Calculated properties

Zn2Ge2P3Sb (C2) (on the lattice of Zn2Ge2P3As) was studied in DFT-r2SCAN, where its frequency of the lowest Γ-point optical mode (negative values denote imaginary frequencies) equals 76.16 cm^-1.
Ti₂TaGe (Fm3̄m, No. 225) was studied in DFT-PBEsol, where its frequency of the lowest Γ-point optical mode (negative values denote imaginary frequencies) equals 147.5 cm^-1, its EPC constant λ equals 0.444 and its conduction-electron mean free path at 300 K equals 3.594 nm.